DFT results

Calculations on the reaction O-H* + Hf(NMe2)4 → O-Hf(NMe2)3* + HNMe2 (Hf(NMe2)4 = tetrakis(dimethylamido)hafnium) at a full inhibitor layer of trimethoxy(propyl)silane (bound by Si(nPr)(OMe)3 + H* → SiC5H13O2* + CH4O; 2.5 per nm²) on a-HfO2 (6.7 OH/nm²) (1.19 nm² supercell, gas pressure 10 Pa) with transition-state theory on ωB97M-V//r2SCAN+rVV10 (remark: not checked against measurements; an unconfirmed saddle; one patch of a glass that a learned potential made; with estimated vibrations) yield a log10 of the net rate per site in s⁻¹ at 150 °C, for this reaction in the absence of competing ones of -24.8, a log10 of the net rate per site in s⁻¹ at 250 °C, for this reaction in the absence of competing ones of -21.1 and a log10 of the net rate per site in s⁻¹ at 350 °C, for this reaction in the absence of competing ones of -18.6. Calculations on the gas-phase dissociative ionization e⁻ + nPr → C3H6⁺ + H + 2 e⁻ (parent molecule: propyl radical) with r2SCAN-D4//ωB97X-D3(BJ) (remark: not checked against measurements) yield a 0 K thermochemical limit for the reaction of 10.89 eV.